Computed values

Q: What does r²SCAN+rVV10 give for HfSn2O4 in P4_2/mbc?
A: The density is 6.73 g/cm³ and the cohesive energy is 5.97 eV/atom.

Task: estimate the r²SCAN result for TiSi2N4 in P6_3mc.
Answer: theoretical least direct gap 1.93 eV

Q: What does r²SCAN give for MgVMo3N6 in P-6c2?
A: The largest atomic moment is 0.93 μB, the magnetisation is 0.11 T, the size of the spin polarisation at Fermi level is 72 % and the lead of parallel spins over the best other order is 11 meV per magnetic atom.

Task: estimate the r²SCAN result for the (109) surface of Y7Zn2H10 in I4/mmm.
Answer: surface energy 1.1 J/m²

Task: estimate the r²SCAN+U result for BaNi2HfO6 in Cm.
Answer: formation energy -2.3 eV per atom

Task: estimate the r²SCAN result for Y4Co19Ir in P-6m2.
Answer: volume 14 Å³ per atom

Q: What does r²SCAN+rVV10 give for C5N in R-3c?
A: The bulk modulus is 118 GPa.

Q: What does r²SCAN give for Ba4MnFeWSbO12 in P42mc?
A: The magnetic moment is 0.0 μB per atom.

Q: What does r²SCAN+rVV10 give for Tl3GaSb4 in Pm?
A: The shear modulus is 14 GPa and the Young's modulus is 35 GPa.

Task: estimate the r²SCAN+rVV10 result for Cr2Se2S in C2/c.
Answer: shear modulus 55 GPa and Young's modulus 139 GPa

Q: What does r²SCAN give for ThMn2GaGe in I4mm?
A: The largest atomic moment is 3.65 μB, the magnetisation is 0.00 T, the size of the spin polarisation at Fermi level is 0.00 % and the lead of parallel spins over the best other order is -62 meV per magnetic atom.

Task: estimate the r²SCAN result for CsTi3Te3 in P63/m.
Answer: bulk modulus 20 GPa

Task: estimate the r²SCAN+rVV10 result for Mg5CBi2 in Pnma.
Answer: formation energy -0.1 eV per atom

Q: What does r²SCAN+rVV10 give for GaTiSbO6 in P321?
A: The density is 6.00 g/cm³, the energy above competing phases is 30 meV/atom and the cohesive energy is 5.44 eV/atom.

Q: What does r²SCAN give for MgHfZn2 in Fm-3m?
A: The density is 8.09 g/cm³, the energy above competing phases is 64 meV/atom, the cohesive energy is 2.91 eV/atom and the states at Fermi level is 0.24 per eV per atom.

Q: What does r²SCAN give for BaZrNbSe5 in P-6?
A: The largest atomic moment is 0.61 μB, the magnetisation is 0.05 T, the size of the spin polarisation at Fermi level is 89 % and the lead of parallel spins over the best other order is 7 meV per magnetic atom.